Computed values

## monoclinic NaAgFeBr5 [C2/c, #15]
r²SCAN+U+rVV10 results
electron effective mass along the b axis: 6.6 m0
effective mass mn* for electrons 3° away from the a axis: 12 m0
conduction-band effective mass at 3° from the normal to the (001) plane: 17 m0

## rhombohedral LiGaGeO4 [R-3, #148]
r²SCAN results
mn* parallel to the (001) plane: 0.44 m0
electron effective mass along c: 0.43 m0

## C14H12MnNO3 [P-1]
r²SCAN+rVV10 results
effective mass mn* for electrons 2° away from the a axis: 11 m0
effective electron mass along a direction 10° from [010]: 27 m0

## triclinic Sr4ZrN4 [P-1, #2]
r²SCAN results
effective mass of electrons (29° from the normal to the a–c plane): 0.34 m0
me* at 26° from [10−1]: 0.42 m0
me* at 7° from [111]: 0.53 m0